First-principles data

According to r2SCAN, NiPtGa4 in P4/mmm has a real part ε1 of the complex permittivity for 633 nm light of -9.5 and an ε″(633 nm) of 7.1.
According to r2SCAN, ZnAl5 in Amm2 has a real part ε1 of the complex permittivity for 633 nm light of -61 and an ε″(633 nm) of 17.